Computed values

According to r²SCAN, Hf2Pd in I4/mmm, tetragonal (-1% isotropic strain within the (001) plane) (remark: without LO-TO splitting) has a maximum zone-center phonon frequency (no LO-TO splitting) of 173 1/cm.